DFT results

At the r²SCAN level, ThRuH6 (space group R-3m) shows a cell volume per atom of 8.5 Å^3/atom.